Crystal, Space group, Functional, Remark, Largest atomic spin magnetic moment [μ_B]
GdRbS2, R-3m, LDA, -, 6.910
InMnVCl6, P312, PBEsol, doubtful, 4.344